DFT results

At the rVV10 level, Sn3ZnO4 (Pm) shows a lattice constant a of 4.795 Å, a lattice constant b of 3.413 Å, a lattice constant c of 9.665 Å, a density of 5.219 g/cm³, a mean distance to the nearest neighbour of 2.065 Å and a β of the conventional cell of 102.4 °.